r²SCAN gives a dilute W solute in YHfN2 (R-3m) a solution enthalpy ΔH_sol of tungsten of 1.79 eV, a solution enthalpy ΔH_sol of W at the solid solubility limit of 1.79 eV and a W-induced volume change per dopant atom of -4.0 Å3. r²SCAN predicts that dilute-limit W incorporation in rhombohedral Hf5 N8 Sc3 (R-3m) has a solution enthalpy ΔH_sol of tungsten of 1.45 eV, a solution enthalpy ΔH_sol of W at the solid solubility limit of 1.45 eV and a W-induced volume change per dopant atom of -3.7 Å3. r²SCAN predicts that dilute-limit W incorporation in orthorhombic C1 Si1 V3 (Cmcm) has a solution enthalpy ΔH_sol of tungsten of 0.52 eV, a solution enthalpy ΔH_sol of W at the solid solubility limit of 0.52 eV and a W-induced volume change per dopant atom of 2.7 Å3. r²SCAN predicts that a dilute W solute in rock-salt HfN (Fm-3m) has a solution enthalpy ΔH_sol of tungsten of 2.55 eV, a solution enthalpy ΔH_sol of W at the solid solubility limit of 2.55 eV and a W-induced volume change per dopant atom of -2.7 Å3.